We ran SevenNet-0 (machine-learned potential) on tetragonal PdRuZr<sub>4</sub> (P4/mmm) and found that its lowest ω<sub>opt</sub>(Γ) (< 0 if imaginary) is 29.95 1/cm.

When tetragonal NiRh<sub>2</sub>AlC (P4/mmm) is calculated with GGA-PBEsol, the V/N is 11.9 Å3/atom.

We ran GGA-PBEsol on trigonal In<sub>2</sub>CuAgNi<sub>2</sub> (P3m1) and found that its density of states within about 0.2 eV of the Fermi energy is 0.472 states/eV per atom.

We ran r²SCAN on rhombohedral Zn<sub>4</sub>AgAu<sub>2</sub> (R-3m) (on the lattice of Au2CuZn4) and found that its ρ<sub>ab</sub> (phonon-limited, 300 K) is 6.552 uOhm cm, its c-axis ρ<sub>e</sub>-ph at 300 K is 11.61 uOhm cm, its electron-phonon coupling constant λ is 0.379 and its mean free path of electrons at 300 K is 15.55 nm.